Simulation summary

aqueous Ga(OH)2(H2O)-NHGa(OH)2(H2O) + NH3 reaction (Ga–N cleavage, GaN cluster model), 3 further explicit waters, etchant at 1 mol/L, a path on which the metal first binds the new group by ωB97M-V/SMD//B3LYP-D4 (remark: this method missed its lab check; the metal has fewer neighbors than in many solids, so may react far more easily than its film; the metal may hold too few waters; ωB97M-V's barriers on metals are below measured ones; forms with a further bridge, which can be much lower, were left out) -> solvation contribution to the Gibbs free energy of activation (implicit solvent, 25 °C) 32.7 kJ/mol, contribution of the zero-point energy change to the free energy of activation at 25 °C -2.4 kJ/mol, finite-temperature enthalpy correction to the Gibbs free energy barrier (without ZPVE) at 25 °C -3.3 kJ/mol, -TΔS term in the Gibbs free energy barrier at 25 °C 6.5 kJ/mol